1. wurtzite BP (space group P63mc), (10-10) surface, 11.0 Å film: PBE+D3(BJ) (remark: doubtful: it includes the strain energy of another functional's geometry) surface energy per unit area 1.9 J/m2